compound  space group  functional  result
Tm3PbB  Pm-3m  PBEsol+U+SOC  N(E) within ~0.2 eV of E$_F$ 1.038 states/eV per atom; largest local magnetic moment (spin contribution) 1.784 μ_B; max. abs. orbital moment on a single atom 3.046 μ_B
cubic PdMo  Pm$\bar{3}$m, #221  HSE  N(E) within ~0.2 eV of E$_F$ 0.857 states/eV per atom; mean carrier speed at the Fermi energy 5.265 10⁵ m/s